{"formula": "Ca₃GeO", "sg": "Imma, orthorhombic", "case": "biaxially strained by +1.5% in the (001) plane", "xc": "HSE06", "remark": "without LO-TO splitting", "highest optical phonon frequency at Γ [cm-1]": 374}
{"formula": "Pb₃SnSe₄", "sg": "P4/mmm, tetragonal", "xc": "HSE06", "remark": "without LO-TO splitting", "highest optical phonon frequency at Γ [cm-1]": 143}
{"formula": "MoRh₂Zn", "sg": "P4/mmm, tetragonal", "xc": "PET-OMat-S (machine-learned potential)", "remark": "without LO-TO splitting", "highest optical phonon frequency at Γ [cm-1]": 233}
{"formula": "MgZr2Au3", "sg": "P4/mmm", "case": "on the lattice of MgTi2Au3", "xc": "r²SCAN", "remark": "without LO-TO splitting", "highest optical phonon frequency at Γ [cm-1]": 299}